single gold atom adsorbed on a suspended MoSi2N4 monolayer by r2SCAN+rVV10 -> lowest-energy charge state for a mid-gap Fermi level 0.00 e
an adatom of Te on free-standing monolayer 2H-WSe2 by dielectric-dependent range-separated hybrid r2SCAN (remark: a charge is only barely stable) -> lowest-energy charge state for a mid-gap Fermi level 0.00 e, maximum stable defect charge q_max 1 e, most negative thermodynamically stable charge -1 e
substitutional Si on the Sn site in a freestanding puckered SnS monolayer by rev-vdW-DF2 -> lowest-energy charge state for a mid-gap Fermi level 0.00 e
free-standing ML WSi2N4 with C incorporated on an interior N lattice site by dielectric-dependent range-separated hybrid r2SCAN -> lowest-energy charge state for a mid-gap Fermi level -1 e, maximum stable defect charge q_max 0.00 e, most negative thermodynamically stable charge -1 e